r2SCAN + T-matrix and Boltzmann transport predicts that B on Zn's site in ZnInGaO4 in R3m (ordered model, charge +1, no free-carrier scattering, 1e20 defects/cm³, averaged over directions) (remark: this method missed its lab check on dopants that give free carriers; the defect's scattering is probably a little low; the real, disordered material conducts heat much less well) has a lattice thermal conductivity at 300 K (with only the defect's force-constant change) of 20.1 W/(m K).
PBEsol (partly with r2SCAN force constants) + T-matrix and Boltzmann transport predicts that Cu on Ga's site in zinc-blende GaP in F-43m (charge -2, no free-carrier scattering, 1e20 defects/cm³) (remark: the same calculation in r2SCAN missed its lab check on dopants that give free carriers; the defect's scattering is probably a little low; the change in the bonds probably reaches beyond the atoms calculated) has a lattice thermal conductivity at 300 K (free paths limited by boundaries to 20 nm) of 7.43 W/(m K), a lattice thermal conductivity at 300 K (free paths limited by boundaries to 100 nm) of 18.9 W/(m K) and a lattice thermal conductivity at 300 K (free paths limited by boundaries to 1000 nm) of 45.4 W/(m K).
r2SCAN + T-matrix and Boltzmann transport gives Se on O's site in β-Ga2O3 in C2/m (threefold (two octahedral Ga neighbors) O site, neutral, 1e20 defects/cm³, axes b < c < a) (remark: this method missed its lab check) a lattice thermal conductivity at 300 K (along a) of 12.9 W/(m K), a lattice thermal conductivity at 300 K (along b) of 19.4 W/(m K) and a lattice thermal conductivity at 300 K (perpendicular to a and b) of 16.6 W/(m K).
HSE06 (partly with r2SCAN force constants) + T-matrix and Boltzmann transport gives the Na_Ga defect in zinc-blende GaAs in F-43m (q = -2, without phonon-carrier scattering) (remark: the same calculation in r2SCAN missed its lab check on dopants that give free carriers; the defect's scattering is probably a little low) a lattice thermal conductivity at 300 K (1e17 defects/cm³) of 46.0 W/(m K), a lattice thermal conductivity at 300 K (1e18 defects/cm³) of 44.4 W/(m K), a lattice thermal conductivity at 300 K (1e19 defects/cm³) of 36.6 W/(m K), a lattice thermal conductivity at 300 K (1e20 defects/cm³) of 20.8 W/(m K) and a lattice thermal conductivity at 300 K (1e21 defects/cm³) of 7.35 W/(m K).
HSE06 (partly with r2SCAN force constants) + T-matrix and Boltzmann transport predicts that the N_i defect in C in Fd-3m (neutral charge state, 1 unpaired electron, defect concentration 1 × 10²⁰ cm⁻³) (remark: the same calculation in r2SCAN missed its lab check; leaves out scattering by the defect's spin or reorientation; from a small supercell, whose images affect the defect strongly) has a lattice thermal conductivity at 300 K (free paths limited by boundaries to 20 nm) of 65.3 W/(m K), a lattice thermal conductivity at 300 K (free paths limited by boundaries to 100 nm) of 185 W/(m K) and a lattice thermal conductivity at 300 K (free paths limited by boundaries to 1000 nm) of 418 W/(m K).
PBEsol (partly with r2SCAN force constants) + T-matrix and Boltzmann transport predicts that the B_In defect in ZB InAs (neutral charge state, defect density 1×10²⁰ cm⁻³) (remark: the same calculation in r2SCAN missed its lab check; the host's gap nearly or wholly closes in this functional) has a lattice thermal conductivity at 300 K (with only the defect's mass change) of 16.3 W/(m K) and a lattice thermal conductivity at 300 K (with only the defect's force-constant change) of 14.5 W/(m K).
r2SCAN + T-matrix and Boltzmann transport predicts that the H_O defect in bixbyite In2O3 in Ia-3 (1E20 defects/cc, defect charge +1, free-carrier scattering off) (remark: this method missed its lab check on dopants that give free carriers; the defect's scattering is probably a little low; rough, as an atom is too loosely held to be harmonic) has a lattice thermal conductivity at 300 K (free paths limited by boundaries to 20 nm) of 3.36 W/(m K), a lattice thermal conductivity at 300 K (free paths limited by boundaries to 100 nm) of 5.09 W/(m K) and a lattice thermal conductivity at 300 K (free paths limited by boundaries to 1000 nm) of 7.98 W/(m K).
HSE06 (partly with r2SCAN force constants) + T-matrix and Boltzmann transport gives interstitial F in wurtzite BeO in P63mc (charge -1, no free-carrier scattering, 1e20 defects/cm³, averaged over directions) (remark: the same calculation in r2SCAN missed its lab check on dopants that give free carriers; the defect's scattering is probably a little low) a lattice thermal conductivity at 300 K (with only the defect's force-constant change, as if it had no mass) of 155 W/(m K).
PBEsol (partly with r2SCAN force constants) + T-matrix and Boltzmann transport gives the H_P defect in zinc-blende AlP in F-43m (q = +2, H relaxed off-site, no electron–phonon scattering, defect density 1e20 cm⁻³) (remark: the same calculation in r2SCAN missed its lab check on dopants that give free carriers; the defect's scattering is probably a little low) a lattice thermal conductivity at 300 K (free paths limited by boundaries to 20 nm) of 8.11 W/(m K), a lattice thermal conductivity at 300 K (free paths limited by boundaries to 100 nm) of 13.8 W/(m K) and a lattice thermal conductivity at 300 K (free paths limited by boundaries to 1000 nm) of 21.4 W/(m K).
r2SCAN + T-matrix and Boltzmann transport gives the Sc_C defect in 3C-SiC in F-43m (q = +1, Sc relaxed off-site to a vacancy–interstitial-like geometry, no electron–phonon scattering, defect density 1e20 cm⁻³) (remark: this method missed its lab check on dopants that give free carriers; the defect's scattering is probably a little low; may not be converged in the phonon mesh) a lattice thermal conductivity at 300 K (with only the defect's force-constant change) of 212 W/(m K).
r2SCAN + T-matrix and Boltzmann transport gives Ge on B's site in cubic BAs in F-43m (charge +1, no free-carrier scattering, 1e20 defects/cm³) (remark: this method missed its lab check on dopants that give free carriers) a lattice thermal conductivity at 300 K (free paths limited by boundaries to 20 nm) of 19.5 W/(m K), a lattice thermal conductivity at 300 K (free paths limited by boundaries to 100 nm) of 55.9 W/(m K) and a lattice thermal conductivity at 300 K (free paths limited by boundaries to 1000 nm) of 120 W/(m K).
r2SCAN + T-matrix and Boltzmann transport predicts that the F_Si defect in diamond cubic Si (q = +1, F relaxed off-site, no electron–phonon scattering) (remark: this method missed its lab check on dopants that give free carriers; rough, as an atom is too loosely held to be harmonic) has a lattice thermal conductivity at 300 K (1e17 defects/cm³) of 162 W/(m K), a lattice thermal conductivity at 300 K (1e18 defects/cm³) of 149 W/(m K), a lattice thermal conductivity at 300 K (1e19 defects/cm³) of 105 W/(m K) and a lattice thermal conductivity at 300 K (1e20 defects/cm³) of 44.3 W/(m K).
r2SCAN + T-matrix and Boltzmann transport predicts that a vacancy on In's site in wurtzite InN in P63mc (charge -3, no free-carrier scattering, averaged over directions) (remark: this method missed its lab check on dopants that give free carriers; the defect's scattering is probably a little low; a lower structure may have been missed; this charge state may not be the stable one) has a lattice thermal conductivity at 300 K (1e17 defects/cm³) of 117 W/(m K), a lattice thermal conductivity at 300 K (1e18 defects/cm³) of 112 W/(m K), a lattice thermal conductivity at 300 K (1e19 defects/cm³) of 81.5 W/(m K) and a lattice thermal conductivity at 300 K (1e20 defects/cm³) of 32.7 W/(m K).
r2SCAN + T-matrix and Boltzmann transport predicts that B on Al's site in wurtzite AlN in P63mc (neutral, 1e20 defects/cm³, averaged over directions) (remark: this method missed its lab check) has a lattice thermal conductivity at 300 K (with only the defect's mass change) of 296 W/(m K) and a lattice thermal conductivity at 300 K (with only the defect's force-constant change) of 265 W/(m K).
PBEsol (partly with r2SCAN force constants) + T-matrix and Boltzmann transport gives the Mg_Ga defect in zinc-blende GaSb (q = -1, without phonon-carrier scattering) (remark: the same calculation in r2SCAN missed its lab check on dopants that give free carriers; the defect's scattering is probably a little low; the host's gap nearly or wholly closes in this functional) a lattice thermal conductivity at 300 K (1e17 defects/cm³) of 29.9 W/(m K), a lattice thermal conductivity at 300 K (1e18 defects/cm³) of 29.5 W/(m K), a lattice thermal conductivity at 300 K (1e19 defects/cm³) of 26.5 W/(m K), a lattice thermal conductivity at 300 K (1e20 defects/cm³) of 17.2 W/(m K) and a lattice thermal conductivity at 300 K (1e21 defects/cm³) of 7.85 W/(m K).
HSE06 (partly with r2SCAN force constants) + T-matrix and Boltzmann transport gives the As_N defect in c-BN (1E20 defects/cc, defect charge +2, free-carrier scattering off) (remark: the same calculation in r2SCAN missed its lab check on dopants that give free carriers; the defect's scattering is probably a little low; rough, as its electronic state depends on the k-points; the force constants are rough) a lattice thermal conductivity at 300 K (with only the defect's force-constant change) of 354 W/(m K).
r2SCAN + T-matrix and Boltzmann transport gives As on N's site in wurtzite GaN in P63mc (neutral, 1e20 defects/cm³) (remark: this method missed its lab check) a lattice thermal conductivity at 300 K (perpendicular to c) of 125 W/(m K) and a lattice thermal conductivity at 300 K (along c) of 128 W/(m K).
HSE06 (partly with r2SCAN force constants) + T-matrix and Boltzmann transport gives the La_Hf defect in monoclinic HfO2 in P21/c (defect charge -1, conc. 1E20 cm-3, w/o free-carrier scattering, directional avg.) (remark: the same calculation in r2SCAN missed its lab check on dopants that give free carriers; the host's anharmonic force constants fit less well than usual) a lattice thermal conductivity at 300 K (with only the defect's mass change) of 12.9 W/(m K).
HSE06 (partly with r2SCAN force constants) + T-matrix and Boltzmann transport predicts that the Mg_Al defect in sapphire (Al2O3) (defect charge -1, conc. 1E20 cm-3, w/o free-carrier scattering, directional avg.) (remark: the same calculation in r2SCAN missed its lab check on dopants that give free carriers; the defect's scattering is probably a little low) has a lattice thermal conductivity at 300 K (free paths limited by boundaries to 20 nm) of 12.4 W/(m K), a lattice thermal conductivity at 300 K (free paths limited by boundaries to 100 nm) of 20.7 W/(m K) and a lattice thermal conductivity at 300 K (free paths limited by boundaries to 1000 nm) of 30.5 W/(m K).
HSE06 (partly with r2SCAN force constants) + T-matrix and Boltzmann transport gives the Ge_In defect in zinc-blende InP (1E20 defects/cc, defect charge +1, free-carrier scattering off) (remark: the same calculation in r2SCAN missed its lab check on dopants that give free carriers; the defect's scattering is probably a little low) a lattice thermal conductivity at 300 K (free paths limited by boundaries to 20 nm) of 4.11 W/(m K), a lattice thermal conductivity at 300 K (free paths limited by boundaries to 100 nm) of 9.96 W/(m K) and a lattice thermal conductivity at 300 K (free paths limited by boundaries to 1000 nm) of 23.3 W/(m K).
r2SCAN + T-matrix and Boltzmann transport gives the S_Ge defect in zinc-blende GeSi in F-43m (modeled as ordered, net defect charge +1 e, total spin 1/2, scattering by free carriers omitted) (remark: this method missed its lab check on dopants that give free carriers; leaves out scattering by the defect's spin or reorientation; rough, as its electronic state depends on the k-points; the real, disordered material conducts heat much less well; its structure depends on the supercell's size) a lattice thermal conductivity at 300 K (1e17 defects/cm³) of 127 W/(m K), a lattice thermal conductivity at 300 K (1e18 defects/cm³) of 124 W/(m K), a lattice thermal conductivity at 300 K (1e19 defects/cm³) of 101 W/(m K), a lattice thermal conductivity at 300 K (1e20 defects/cm³) of 48.0 W/(m K) and a lattice thermal conductivity at 300 K (1e21 defects/cm³) of 16.1 W/(m K).
PBEsol (partly with r2SCAN force constants) + T-matrix and Boltzmann transport predicts that the Al_Ge defect in argutite (GeO2) (defect charge -1, conc. 1E20 cm-3, w/o free-carrier scattering, directional avg.) (remark: the same calculation in r2SCAN missed its lab check on dopants that give free carriers) has a lattice thermal conductivity at 300 K (with only the defect's mass change) of 42.3 W/(m K).
PBEsol (partly with r2SCAN force constants) + T-matrix and Boltzmann transport predicts that the Sb_B defect in zinc-blende BP (net charge: +1, unpaired electrons: 1, free-carrier scattering omitted) (remark: the same calculation in r2SCAN missed its lab check on dopants that give free carriers; leaves out scattering by the defect's spin or reorientation; rough, as it's largely extrapolated to long waves; from a small supercell, whose images affect the defect strongly) has a lattice thermal conductivity at 300 K (1e21 defects/cm³) of 35.2 W/(m K).
PBEsol (partly with r2SCAN force constants) + T-matrix and Boltzmann transport predicts that Sb on Al's site in zinc-blende AlAs in F-43m (charge +2, no free-carrier scattering, 1e20 defects/cm³) (remark: the same calculation in r2SCAN missed its lab check on dopants that give free carriers; the defect's scattering is probably a little low; from a small supercell, whose images affect the defect strongly) has a lattice thermal conductivity at 300 K (free paths limited by boundaries to 20 nm) of 6.02 W/(m K), a lattice thermal conductivity at 300 K (free paths limited by boundaries to 100 nm) of 11.9 W/(m K) and a lattice thermal conductivity at 300 K (free paths limited by boundaries to 1000 nm) of 20.1 W/(m K).
HSE06 (partly with r2SCAN force constants) + T-matrix and Boltzmann transport gives the Be_Si defect in beta-Si3N4 (defect charge -2, conc. 1E20 cm-3, w/o free-carrier scattering, directional avg.) (remark: the same calculation in r2SCAN missed its lab check on dopants that give free carriers; the change in the bonds probably reaches beyond the atoms calculated; this method makes the pure crystal's conductivity far too high) a lattice thermal conductivity at 300 K (with only the defect's mass change) of 178 W/(m K).
r2SCAN + T-matrix and Boltzmann transport gives the F_O defect in B4 ZnO (direction-averaged, defect charge +1, carrier-phonon scattering not included) (remark: this method missed its lab check on dopants that give free carriers; the defect's scattering is probably a little low) a lattice thermal conductivity at 300 K (1e17 defects/cm³) of 48.1 W/(m K), a lattice thermal conductivity at 300 K (1e18 defects/cm³) of 48.0 W/(m K), a lattice thermal conductivity at 300 K (1e19 defects/cm³) of 47.0 W/(m K), a lattice thermal conductivity at 300 K (1e20 defects/cm³) of 40.1 W/(m K) and a lattice thermal conductivity at 300 K (1e21 defects/cm³) of 22.6 W/(m K).
HSE06 (partly with r2SCAN force constants) + T-matrix and Boltzmann transport predicts that the Mg_Sn defect in rutile SnO2 (1E20 defects/cc, defect charge -2, free-carrier scattering off) (remark: the same calculation in r2SCAN missed its lab check on dopants that give free carriers; the defect's scattering is probably a little low) has a lattice thermal conductivity at 300 K (perpendicular to c) of 33.5 W/(m K) and a lattice thermal conductivity at 300 K (along c) of 47.2 W/(m K).